| crystal | case | theory | remark | ⁴⁷Ti isotropic hyperfine coupling constant [MHz] | A_dip(⁴⁷Ti) (A∥ = A_iso + 2A_dip) [MHz] |
|---|---|---|---|---|---|
| hafnon (HfSiO4) | Si-site Al neighboring Hf-site Ti, charge 0, spin 1/2, about Cs symmetry, nucleus: Ti with 8 O at 1.93 to 2.31 Å, part of the defect, 2.12 Å from the atom with the most spin | HSE06 | transition-metal guests' couplings missed their lab check | 2.90 | -0.10 |